Computed values

r2SCAN gives the B_Si–Ti_Hf complex in tetragonal hafnium silicate in I41/amd (charge -1, C2v symmetry, local vibrational mode: the highest of 4, in a phonon gap) (remark: its lab check passed, but had no case like this) a harmonic wavenumber of 838 cm-1.
r²SCAN on HSE06 geometries predicts that the Ga_Mg–Sc_Mg complex in periclase (magnesium oxide) (charge +1, spin 1/2, about C2v symmetry, nucleus: O with 1 Ga at 2.02 Å and 5 Mg at 2.11 to 2.15 Å, 2.02 Å from the atom with the most spin, mean of 2 alike) (remark: this charge is never the stable one) has a quadrupole coupling eQVzz/h of ¹⁷O of -1.99 MHz and a net spin on the atom (in its Voronoi cell) of 0.055 electrons.
PBE0-D3(BJ) on r²SCAN+rVV10 geometries gives the reaction Sn-O + NH3 → Sn-NH2 + H-O of one molecule with one Sn-O bond in glassy SnO2 (at one 2.07 Å bond picked as typical, with the attacked Sn bonded to 5 O, and the leaving O to 3 Sn at angles of 113° and 128° to the bond) (remark: a learned potential made the glass; the attacked bond doesn't fully break) a calculated gap of the cell at Γ (at the transition state) of 2.67 eV and a calculated gap of the cell at Γ (in the product) of 2.89 eV.
PBEsol ΔSCF on r²SCAN geometries predicts that an added O atom (bonded to 5 Ti at 2.12 to 2.29 Å; in the electrode's outer plane) at O on N's site (in the electrode's outer plane) in a stack of amorphous SiO2 between TiN(001) electrodes with 1.7 more O per nm² (remark: atoms' shifts narrowly missed their lab check; one small model of the interface; the oxide's binding energies are probably too high) has a core-level O 1s binding energy (from the Fermi level, calibrated to one measured line) of 530.78 eV.
PBEsol on r²SCAN geometries predicts that one impact of a neutral 15 eV Ar atom on bare Ge(100)-p(2×2) surface with asymmetric dimers (incident along the normal, on a line that passes 1.00 Å from Ge 1.6 Å below the top and 1.57 Å from Ge 3.0 Å below the top, slab at 0 K, at the moment of the greatest force on the projectile) (remark: not checked against measurements; one trajectory, not a mean) has a potential energy (relative to the slab at rest and the projectile far away) of 6.70 eV.
HSE06 on r²SCAN+rVV10 geometries predicts that ZrSSe on PtSe2 with the Se plane at the interface (Se-Zr-S upward), AbC AbC stacking (sites lettered from the bottom, anions in capitals, strained to a common lattice) (remark: not checked against measurements) has a valence band maximum relative to the vacuum above (at 0.24 of the way from Γ to K) of -6.004 eV, a share of the valence band maximum on layer 1 from the bottom of 79 %, a share of the valence band maximum on layer 2 from the bottom of 21 %, a conduction band minimum relative to the vacuum above (at M) of -5.019 eV, a share of the conduction band minimum on layer 1 from the bottom of 1 % and a share of the conduction band minimum on layer 2 from the bottom of 99 %.
r2SCAN predicts that the B_Si–N_O complex in orthorhombic disilicon dinitride oxide in Cmc21 (in its lowest form at each charge) (remark: the supercell may bias an open shell's anisotropy; not checked against measurements) has a lowest principal value of the elastic dipole (positive if it expands the crystal) (charge -1, Fermi level at the valence band top) of -3.9 eV, a middle principal value of the elastic dipole (positive if it expands the crystal) (charge -1, Fermi level at the valence band top) of -2.8 eV and a highest principal value of the elastic dipole (positive if it expands the crystal) (charge -1, Fermi level at the valence band top) of -0.6 eV.
transition-state theory on r²SCAN+rVV10 gives the reaction Na-O + NH3 → Na-NH2 + H-O of one molecule with one Na-O bond in glassy Na2Si2O5 (at one 2.24 Å bond picked as typical, with the attacked Na bonded to 5 O, and the leaving O to 1 Si and 3 Na at angles of 86°, 116° and 120° to the bond) (remark: not checked against measurements; a learned potential made the glass; other bonds change too; may be several orders of magnitude too high; the search is unsure in glasses with a metal; the attacked bond doesn't fully break; a higher saddle may lie on the way; no tunnelling or back reaction) a log10 of the rate constant in s⁻¹ (once the molecule is beside the bond, 25 °C) of -12.5.